Compound & Case & Theory & Remark & E$_{T}$,vert(0→+1) − E$_{V}$(GaN) [eV] & Franck-Condon relaxation energy in charge state +1 after the vertical transition from 0 [eV] & ΔQ between the relaxed geometries of charge states +1 and 0 [amu^½ Å] \\
\hline
interstitial H near the interface of SiO$_{2}$ with GaN of either polarity & a-SiO$_{2}$ on N-face GaN(000-1), interface 2, 0.1 Å into the SiO$_{2}$, q = +1: bonded to 1 N, q = -1: bonded to 1 Si & HSE06 & one site in one model; one charge is only metastable; the H stays a proton, with its electrons on the stack's own atoms; this method missed its lab check; includes rebonding & 1.58 & 2.46 & 8.3 \\
near-interface H_i at the GaN(0001)/pseudomorphic Al$_{0.25}$Ga$_{0.75}$N interface & 5.2 Å into the Al0.25Ga0.75N from interface 2, the N face, (000-1), of GaN against Al0.25Ga0.75N, bonded to 1 Ga + 1 N at charge +1, bonded to 3 Ga at charge -1 & HSE06 & one site in one model; one charge is only metastable; this method missed its lab check; includes rebonding & -0.01 & 3.62 & 7.0 \\